Simulation summary

When TiH(NH2)F* → Ti(NH2)F* + H* on N/Ti-terminated TiN(100) is calculated with rev-vdW-DF2, the r(Ti···H) of the scissile bond in the transition structure is 3.50 Å, the magnitude of the imaginary frequency at the transition state in the rigid-slab approximation is 253 cm⁻¹, the net adsorbate charge at the transition state from Bader analysis is -0.53 e and the zero-point vibrational energy correction to the forward reaction barrier is -0.08 eV.